First-principles data

Crystal  Symmetry  System  Theory  Remark  Result
Hg2MgS3  Cmc21  Li_Hg  HSE  -  (-/+) transition level above the valence band 0.31 eV; (-/+) transition level below the conduction band 1.45 eV
CuAu-I ordered In0.5Ga0.5As  P-4m2  (Zn_Ga + v_Ga) complex, an ordered alloy  HSE  Zn_Ga–v_Ga(-1) can rearrange into a lower defect; Zn_Ga–v_Ga(-2) is lower with its parts further apart; the host may rearrange around Zn_Ga–v_Ga(-2); Zn_Ga–v_Ga can rearrange into a lower defect  (2-/-) double acceptor level above the valence band 0.12 eV; (2-/-) double acceptor level below the conduction band 0.51 eV